First-principles data

An ordered monolayer of the thiol C11H24S (R-SH → RS* + ½ H2, R = undecyl) on bare Cu(111) surface was studied in rev-vdW-DF2 (remark: not checked against measurements; without the metal adatoms that real thiolates bind; a small difference, which magnifies errors), where its ΔE per added molecule (3.64 → 4.55 molecules/nm², ΔE < 0 favorable) equals -1.8 eV and its ΔE per added molecule (4.55 → 5.21 molecules/nm², ΔE < 0 favorable) equals -2.0 eV.